First-principles data

crystal	space group	system	method	remark	result
C₁₈H₁₀Te₄	No. 2	under an applied pressure of 1.5 GPa	r2SCAN+D3(BJ)	doubtful: two programs disagree under rVV10	lattice constant b 7.208 Å; change in volume -8.993 %
C₁₄H₁₂N₂Se₄	No. 2	-	rVV10	-	formation energy 0.02 eV/atom
GaAl4BP6	Cm	-	HSE06	doubtful: it includes the strain energy of another functional's geometry	formation energy -0.52 eV/atom
Hf₂TiSiO₈	No. 10	under an applied pressure of 9 GPa	rev-vdW-DF2	doubtful	mean electron effective mass 1.32 m_e